Simulation summary

We ran rev-vdW-DF2//r²SCAN+rVV10 on the reaction Cl(g) → Cl(surface) on Cl/Cu(111) with 13.7 Cl atoms nm⁻² adsorbed on the originally clean surface (0.66 nm^2 surface supercell) (remark: r2SCAN+rVV10 missed its lab check; a rebuilt layer, which a real surface needn't reach) and found that its mean energy of reaction for building up this coverage from zero is -2.81 eV.

We ran RPBE//r²SCAN+rVV10 on the reaction HCl(g) → HCl(surface, split or whole) on AlN(10-10), with one NH2 on each top Al and one H on each top N, after adsorbing 4.3 HCl per nm² (0.93 nm^2 surface supercell) (remark: not checked against measurements) and found that its mean energy of reaction for building up this coverage from zero is -0.82 eV and its ΔE_r averaged over the coverage interval starting at 2.2 nm⁻² and ending at this coverage is -0.56 eV.

When the reaction HBr(g) → Br(surface) + 1/2 H2(g) on Br/Al(111) with 10.9 Br atoms nm⁻² adsorbed on the originally clean surface (0.83 nm^2 surface supercell) is calculated with r²SCAN+rVV10 (remark: this method missed its lab check; a rebuilt layer, which a real surface needn't reach), the mean energy of reaction for building up this coverage from zero is -1.39 eV.

When the reaction Cl(surface) + HF(g) → F(surface) + HCl(g) on Si(100)-(2×1), with one Cl on each dimer atom, after replacing 5.1 Cl per nm² by F (1.18 nm² cell) is calculated with HSE06//r²SCAN+rVV10 (remark: r2SCAN+rVV10 missed its lab check on metals), the mean energy of reaction for building up this coverage from zero is -0.19 eV and the ΔE_r averaged over the coverage interval starting at 3.4 nm⁻² and ending at this coverage is -0.18 eV.

We ran RPBE//r²SCAN+rVV10 on the reaction OH(surface) + 1/2 F2(g) → F(surface) + 1/2 O2(g) + 1/2 H2(g) on OH-terminated amorphous HfO2 (6.7 nm⁻² initially) after OH-to-F exchange of 6.7 nm⁻² (1.20 nm^2 surface supercell) (remark: not checked against measurements; a rebuilt layer, which a real surface needn't reach; one patch of a glass that a learned potential made) and found that its mean energy of reaction for building up this coverage from zero is -0.81 eV.

We ran RPBE//r²SCAN+rVV10 on the reaction O(g) → O(surface) on 4H-SiC(0001), with one H on each top Si atom, after adsorbing 12.2 O per nm² (0.98 nm² cell) (remark: r2SCAN+rVV10 missed its lab check on metals; a rebuilt layer, which a real surface needn't reach; on the hexagonally stacked one of this polytype's two terraces) and found that its mean energy of reaction for building up this coverage from zero is -6.70 eV.

We ran RPBE//r²SCAN+rVV10 on the reaction 1/2 F2(g) → F(surface) on F/W(110) with 21.2 F atoms nm⁻² adsorbed on the originally clean surface (0.85 nm^2 surface supercell) (remark: r2SCAN+rVV10 missed its lab check; a rebuilt layer, which a real surface needn't reach) and found that its mean energy of reaction for building up this coverage from zero is -3.28 eV and its ΔE_r averaged over the coverage interval starting at 14.2 nm⁻² and ending at this coverage is -3.00 eV.

We ran RPBE//r²SCAN+rVV10 on the reaction 1/2 N2(g) → N(surface) on N/Mo(110) with 14.3 N atoms nm⁻² adsorbed on the originally clean surface (0.84 nm^2 surface supercell) (remark: r2SCAN+rVV10 missed its lab check; a rebuilt layer, which a real surface needn't reach) and found that its mean energy of reaction for building up this coverage from zero is -0.88 eV and its ΔE_r averaged over the coverage interval starting at 10.7 nm⁻² and ending at this coverage is -0.44 eV.